Calculated properties

Within PBEsol, Ag4InGa (#63) is found to have a DOS within ~0.4 eV of EF of 0.239 states/eV per atom. Zn4STe3 (P3m1) was studied in vdW-DF-cx, where its direction-averaged hole mass mh (harmonic mean) equals 0.253 mₑ. CuAlSeTe (#160) was studied in r²SCAN, where its density equals 4.985 g/cm³, its mean NN distance equals 2.502 Å, its cell length a equals 4.145 Å, its lattice parameter c equals 19.95 Å and its average distance from the Al site to its 4 nearest neighbors equals 2.558 Å. Within SevenNet-0 (machine-learned potential), CeNi2In (#225) is found to have a VRH shear modulus G of 15.57 GPa, an isotropic Young's modulus in the Voigt–Reuss–Hill (VRH) scheme of 44.38 GPa, an elastic stiffness c11 of 108.8 GPa, an elastic stiffness c12 of 94.63 GPa, an elastic stiffness c44 of 26.14 GPa and a ν (Hill average) of 0.426. Al5PSb4 (#82) (at 4.5 GPa) was studied in r²SCAN (remark: doubtful), where its electron effective mass equals 0.32 mₑ. Cs2MoI3Br3 (#164) (-1% biaxial strain in the (0001) plane) was studied in HSEsol, where its maximum local spin moment equals 1.813 μB. Cd3Hg4S3Se4 (#160) was studied in optPBE-vdW (remark: doubtful), where its DOS within ~0.4 eV of EF equals 0.369 states/eV per atom. copper(I) azide (#141) (at 2 GPa) was studied in rev-vdW-DF2, where its computed direct gap Eg,dir equals 0.828 eV. In the lab, CuN3 (I41/a) at ambient pressure shows a band gap of 4.17 eV.